Simulation summary

1. InGaZnO4 (amorphous, low density, 5.53 g/cm³), In atom (bonded to 5 O; 2.54 Å from the defect) at interstitial H (charge +1; as a hydroxyl; nearest metals In at 2.5 Å, Zn at 2.6 Å, Zn at 2.8 Å, Ga at 2.9 Å and Zn at 3.2 Å): LAK on r²SCAN geometries (remark: such values missed their lab check, which had only other elements; a learned potential made the glass) QCC C_Q for In-115 -177 MHz
2. amorphous In-Ga-Zn-O (In:Ga:Zn = 4:1:1), In atom (with a share of the trapped electrons; neighbours O at 2.12, 2.14, 2.23 and 2.33 Å; nearest metal Zn at 2.57 Å; 2.33 Å from the defect) at interstitial H (charge -1; as a hydroxyl; nearest metals In at 2.3 Å, Zn at 2.4 Å, In at 2.6 Å, In at 2.7 Å and In at 3.4 Å): DFT (r2SCAN) (remark: such values missed their lab check, which had only other elements; a learned potential made the glass; it may ionize in a larger cell; metals trap two of the electrons, and in HSE06 such forms are almost never as stable as charge +1; includes a lasting rearrangement of the glass) QCC C_Q for In-115 -211 MHz, asymmetry parameter η of the electric field gradient tensor 0.74
3. amorphous In-Ga-Zn oxide (In:Ga:Zn = 4:2:3), In atom (bonded to 6 O; 2.55 Å from the defect) at an O vacancy holding one H (charge +1; as H on metal; the missing O was bonded to 2 In and 2 Zn; nearest metals Zn at 1.8 Å, Zn at 1.9 Å, In at 2.0 Å, In at 2.6 Å and In at 3.7 Å): DFT (r2SCAN) (remark: such values missed their lab check, which had only other elements; a learned potential made the glass) QCC C_Q for In-115 -226 MHz, asymmetry parameter η of the electric field gradient tensor 0.60
4. amorphous In-Ga-Zn-O (In:Ga:Zn = 10:1:1), In atom (with a share of the trapped electrons; neighbours O at 2.15, 2.23 and 2.29 Å; nearest metal Zn at 2.72 Å; 3.75 Å from the defect) at interstitial H (charge -1; as a hydroxyl; nearest metals Zn at 2.5 Å, In at 2.6 Å, In at 2.7 Å, In at 3.4 Å and In at 3.6 Å): HSE06 on r²SCAN geometries (remark: such values missed their lab check, which had only other elements; a learned potential made the glass; it may ionize in a larger cell; metals trap two of the electrons, and in HSE06 such forms are almost never as stable as charge +1; includes a lasting rearrangement of the glass) QCC C_Q for In-115 -303 MHz, asymmetry parameter η of the electric field gradient tensor 0.41